Computed values

We ran PBE on a neutral O vacancy (next to 2 Pd) in Ba2PdO3 in Immm (30-atom cell) and found that its average nearest-neighbor outward relaxation at the defect site is -0.187 Å and its largest host-atom relaxation distance is 0.187 Å. When Cl_O in Cu₂O in No. 224 (sublattice concentration 1/8) is calculated with PBE (remark: doubtful), the substitution energy is 2.59 eV. When v_W× in BSeTiW in No. 187 (32-site supercell) is calculated with PBE+rVV10L, the DOS within ~0.4 eV of E_F is 0.355 states/eV per atom. We ran HSE06 on the (100) face of K2NiF4-type CdCl₄Cs₂ (thickness t = 10.8 Å) and found that its conduction band minimum below the vacuum level is 2.39 eV.